Computed values

formula & case & functional & remark & result \\
\hline
amorphous SiO2 with 1.4 free OH per nm² & reaction Si* + CH3COOH(g) → Si(CH3COO)* + H* (on O) at a top Si atom (originally bonded to 4 O), 1.45 nm² cell & ωB97M-V//r2SCAN+rVV10 & not checked against measurements; one patch of a glass that a learned potential made; the site is in a strained three-membered ring; the surface is metastable, as it has a lower form & energy change on ligand uptake -1.78 eV \\
L21 GaNi$_2$Sc & - & RPBE & not checked against measurements & total Fermi surface area, summed over both spins 34.1 Å⁻²; average Fermi velocity 4.93 ×10⁵ m/s; g(E$_F$), electronic density of states per atom at the Fermi level 0.626 states/(eV atom) \\
formation of [Fe(C$_3$H$_4$N$_2$)(H$_2$O)$_5$]²⁺ from [Fe(H$_2$O)$_6$]²⁺ and C$_3$H$_4$N$_2$ in aqueous solution with release of H$_2$O & ligand, in any protonation state: pyrazole & ωB97M-V/SMD//B3LYP-D4 with no outer waters & this method missed its lab check; the method's mean absolute error on like measurements is 8.1 log units & binding constant expressed as log10 K at 25 °C 1.5; ΔG°_rxn(25 °C) -8.6 kJ/mol \\
N_O defect in a-In-Zn-O (In/Zn = 5/1) & O site, first coordination shell in the undefected structure: 2 Zn (1.87, 1.91 Å) + 1 In (2.03 Å) & HISS & a learned potential made the glass; not checked against measurements, and a related check on crystals missed; one site in one model & reaction energy for filling the oxygen vacancy with ½N$_2$ (charge state 0 → -1, Fermi level at the CBM, negative if favorable) 1.15 eV; reaction energy for filling the oxygen vacancy with ½N$_2$ (charge state +2 → -1, Fermi level at the CBM, negative if favorable) 0.91 eV \\